Calculations on the reaction Zn(C2H5)2F* → Zn(C2H5)2* + F* on Mo(110) with rev-vdW-DF2 (remark: this method puts whole depositions too far uphill; a bond is so stretched that an adsorbate may be little more than its pieces) yield a reaction energy with each species adsorbed separately of -0.21 eV. Calculations on the reaction O-H* + Ge2H6 → O-GeH3* + GeH4 on dehydrated amorphous SiO₂ with 1.4 free OH groups per nm² and strained, exposed Si atoms (surface cell area 1.45 nm²) with ωB97M-V//r2SCAN+rVV10 (remark: not checked against measurements; one patch of a glass that a learned potential made; the slab has a lower form) yield a reaction energy to the adsorbed products, relative to the separated reactants of -0.43 eV, a reaction energy between isolated reactants and isolated products of -0.11 eV and a byproduct desorption energy, E_des of 0.32 eV. Calculations on the reaction Cl* + H* → HCl(g) (recombinative desorption) at the two atoms of one dimer (Si-Cl and Si-H) on otherwise hydrogen-terminated silicon (001)-(2×1) with one gallium atom just below the adsorption site (2.36 nm² supercell) with HSE06-D3(BJ)//r2SCAN+rVV10 (remark: not checked against measurements) yield a reaction energy with products at infinite separation of 2.14 eV, an energy change of reaction up to the adsorbed products of 1.90 eV and an E_des (product) of 0.24 eV. With r2SCAN+rVV10, we obtain for the reaction Si-N + HF → Si-F + H-N of one molecule with one Si-N bond in amorphous Si3N4 (at one 1.66 Å bond picked for a low product, with the attacked Si bonded to 4 N, and the leaving N to 2 Si at an angle of 113° to the bond) (remark: this method missed its lab check on reaction energies; a learned potential made the glass; the molecule splits at another bond first; the attacked bond doesn't fully break) an overall reaction energy from the free gas molecule and guest-free glass to the product (negative if downhill) of -2.05 eV. Calculations on the surface step Si₂H₆* + Cl* → SiH₃SiH₂* + HCl* on the Ni/Si-terminated (111) face of NiSi with optB88-vdW//rev-vdW-DF2 (remark: not checked against measurements) yield a reaction energy with each species adsorbed separately of 0.48 eV. Calculations on the reaction Al(C2H5)(EtCp)* → Al(EtCp)* + C2H5* on Al/Ni-terminated NiAl(110) with r2SCAN+rVV10//rev-vdW-DF2 (remark: this method puts whole depositions too far uphill) yield a reaction energy with each species adsorbed separately of -0.19 eV. Calculations on the reaction CCHCH2CCCHCHC* → CCH2CHC* + CCHCHC* on Ir(111) with rev-vdW-DF2 (remark: not checked against measurements) yield a reaction energy with each species adsorbed separately of -0.06 eV. Calculations on the reaction SiH2Cl2* → SiHCl2* + H* on Si-terminated tetragonal WSi2(112) with rev-vdW-DF2 (remark: not checked against measurements) yield a reaction energy with each species adsorbed separately of -1.25 eV. With HSE06-D3(BJ)//r2SCAN+rVV10, we obtain for the reaction [CH3S]* + MoCl5 → Cl* + [CH3S]MoCl4 at a full inhibitor layer of methanethiol (bound by MeSH + OH* → CH3S* + H2O; 4.5 per nm²), less one molecule per cell, on amorphous Al2O3 with 7.2 OH per nm² (1.11 nm² cell) (remark: not checked against measurements; one patch of a glass that a learned potential made; the slab has a lower form) a reaction energy to the adsorbed products, relative to the separated reactants of -1.96 eV and a reaction energy between isolated reactants and isolated products of -0.94 eV. With rev-vdW-DF2, we obtain for the elementary step CH₂NH₂* → CH₂NH* + H* at the N/Ti-terminated (100) surface of TiN (remark: not checked against measurements) a reaction energy with each species adsorbed separately of 0.75 eV. With optB88-vdW//r2SCAN+rVV10, we obtain for the reaction Ru(tmm)(CO)3 → Ru(tmm)(CO)2* + CO* (Ru(tmm)(CO)3 = tricarbonyl(trimethylenemethane)ruthenium) at a full inhibitor layer of butanethiol (bound by BuSH → C4H9S* + ½ H2; 6.1 per nm²), less one molecule per cell, on bare Cu(111) slab (surface cell area 1.48 nm²) (remark: not checked against measurements; the inhibitors move aside, over an unknown barrier) a reaction energy to the adsorbed products, relative to the separated reactants of 2.46 eV. Calculations on the reaction CH3NH* → CH2NH* + H* on Ni-terminated δ-Ni2Si(100) (axes b < a < c) with rev-vdW-DF2 (remark: not checked against measurements) yield a reaction energy with each species adsorbed separately of 0.52 eV. With RPBE//rev-vdW-DF2, we obtain for the elementary step Si₃H₈* → SiH₃SiH₂SiH₂* + H* at the Co/Si-terminated (100) surface of CoSi (remark: not checked against measurements; an adsorbate has partly split) a reaction energy with each species adsorbed separately of -0.24 eV. With RPBE//rev-vdW-DF2, we obtain for Al(CH₃)₂ClF* → Al(CH₃)₂Cl* + F* on the Al-terminated Al₃Ti(110) surface (remark: this method puts whole depositions too far uphill; an adsorbate has partly split) a reaction energy with each species adsorbed separately of 0.83 eV. With rev-vdW-DF2, we obtain for the reaction CH2CHCHCHO* + O* → CH2CHCHCO* + OH* on Ru(0001) (remark: not checked against measurements) a reaction energy with each species adsorbed separately of 0.39 eV. Calculations on the reaction TiF4* + SiI3* → TiF3* + SiFI3* on Si-terminated C49-TiSi2(021) (axes a < c < b) with r2SCAN+rVV10//rev-vdW-DF2 (remark: this method puts whole depositions too far uphill; the surface itself rearranges; an adsorbate has partly split) yield a reaction energy with each species adsorbed separately of -0.35 eV.